compound	symmetry	case	theory	remark	result
AgCuPS4	I-4	-3% biaxial strain in the (001) plane	PET-OMAD-S (machine-learned potential)	-	volume 20 Å³/atom
Al3PSb2	No. 156	uniaxially strained by +1.6% along [0001], zero transverse strain	HSE06	-	calculated smallest direct gap 0.875 eV
Y2IrIn	No. 123	-	AM05	-	density of states within about 0.2 eV of the Fermi level 0.608 states/eV per atom
Sc2S2Te	Immm	+1.5% biaxial strain in the (100) plane	r2SCAN	without LO-TO splitting	highest zone-center phonon 306 cm-1